Computed values

compound & case & method & remark & result \\
\hline
amorphous In-Ga-Zn oxide (In:Ga:Zn = 2:1:3) & Zn atom (bonded to 5 O; 3.41 Å from the defect) at an O vacancy (charge 0; the missing O was bonded to 1 In, 1 Ga and 2 Zn; nearest metals Zn at 1.6 Å, Zn at 1.6 Å, In at 2.0 Å, Ga at 2.3 Å and Zn at 3.3 Å) & HSE06 on r2SCAN geometries & such values missed their lab check; a learned potential made the glass & quadrupole coupling C_Q of ⁶⁷Zn -21.1 MHz \\
non-crystalline In-Ga oxide of metal composition In:Ga = 1:1 & In atom (bonded to 6 O; to 5 O without the defect; 2.67 Å from the defect) at an O vacancy holding two H (charge +2; as one H on metal and a hydroxyl; the missing O was bonded to 2 In and 2 Ga; nearest metals Ga at 2.0 Å, In at 2.3 Å, Ga at 2.3 Å, In at 3.0 Å and In at 3.3 Å) & r2SCAN & such values missed their lab check, which had only other elements; a learned potential made the glass & quadrupole coupling C_Q of ¹¹⁵In -347 MHz; field-gradient asymmetry η 0.44 \\
α-cristobalite SiO2(101) with 4.9 single silanols per nm² & band of the Si-O stretch of OH bonded to Si (mixed with the bend of OH bonded to Si; motion of the slab's own bonds; 8 modes per cell) at the reacting site after the step O-MoOCl3* + H2O → O-MoOCl2(OH)* + HCl (earlier: MoOCl4 binds at O-H and loses Cl as HCl), 1.6 nm² cell & r2SCAN+rVV10 & the product may have lower forms & mean length of the stretching bonds 1.631 Å; Cartesian force constant between the bond's two atoms (along the bond) 25.8 eV/Å²; share of the named motion in the band 55 % \\
a-InGaZnO (In:Ga:Zn = 5:1:6) & O atom (bonded to 1 Ga and 3 Zn; 2.93 Å from the defect) at an O vacancy (charge +2; the missing O was bonded to 1 In, 1 Ga and 2 Zn; nearest metals Zn at 1.9 Å, Zn at 2.2 Å, Ga at 2.4 Å, In at 2.6 Å and Zn at 3.1 Å) & r2SCAN & such values missed their lab check; a learned potential made the glass & quadrupole coupling C_Q of ¹⁷O -3.15 MHz; field-gradient asymmetry η 0.81 \\